Calculations on NbSe₅ (Cmcm) with r2SCAN+rVV10 yield a density of 5.42 g/cm³.
Calculations on KErIn₂I₆ (R3) with HSE (remark: 4f levels left out) yield a computed least direct gap of 3.48 eV, a computed band gap with spin-orbit coupling of 3.30 eV and a computed least direct gap with spin-orbit coupling of 3.39 eV.